First-principles data

Boltzmann equation in PET-MAD, on a structure that the potential relaxed and DFT didn't run on Y2O2S (diyttrium dioxide sulfide) [#164], temperature: 300 finished: fractional contribution of the wave-like channel to κph at room temperature from the BTE using a machine-learning potential (MLP) = 1.00 %, relative contribution of four-phonon processes to the scattering of heat-carrying modes at room temperature, from the Boltzmann transport equation with a machine-learned potential = 4.0 %, κ-weighted median phonon MFP (MLIP, BTE, 300 K) = 43.0 nm, lattice contribution to the a-axis thermal conductivity at room temperature (MLFF + BTE) = 15.44 W/mK, lattice thermal conductivity along the b axis at room temperature from the Boltzmann transport equation with a machine-learning potential = 15.44 W/mK, MLIP-based BTE lattice thermal conductivity along c at room temperature = 10.94 W/mK
Boltzmann equation in PET-MAD, on a structure that the potential relaxed and DFT didn't run on K2NaAlF6 (dipotassium sodium aluminum hexafluoride) [#225], temperature: 300 finished: fractional contribution of the wave-like channel to κph at room temperature from the BTE using a machine-learning potential (MLP) = 16.73 %, relative contribution of four-phonon processes to the scattering of heat-carrying modes at room temperature, from the Boltzmann transport equation with a machine-learned potential = 37.1 %, κ-weighted median phonon MFP (MLIP, BTE, 300 K) = 10.1 nm, lattice contribution to the a-axis thermal conductivity at room temperature (MLFF + BTE) = 1.75 W/mK, lattice thermal conductivity along the b axis at room temperature from the Boltzmann transport equation with a machine-learning potential = 1.75 W/mK, MLIP-based BTE lattice thermal conductivity along c at room temperature = 1.75 W/mK